orthorhombic CdZn4Se4Te (space group Imm2) by MACE-MPA-0+D3(BJ) (machine-learned potential) => ΔEf -0.59 eV/atom
rhombohedral Al7P2As3Bi2 (space group R3m) by r2SCAN => ΔEf -0.40 eV/atom
monoclinic MgMn2O3 (space group C2/m) by WC (remark: doubtful: it includes the strain energy of another functional's geometry) => ΔEf -1.93 eV/atom
K2MgC2O6 (space group R-3m) by HSE06 => ΔEf -1.99 eV/atom
monoclinic ZrSnPtS6 (space group Cm) by LDA (remark: doubtful: it includes the strain energy of another functional's geometry) => ΔEf -0.88 eV/atom
orthorhombic YSc4AlN6 (space group Pmmm) by LAK (remark: doubtful: it includes the strain energy of another functional's geometry) => ΔEf -1.81 eV/atom
cubic AlNbO4 (space group F-43m) by optB88-vdW => ΔEf -2.99 eV/atom
rhombohedral YScO3 (space group R3c) by r2SCAN => ΔEf -3.85 eV/atom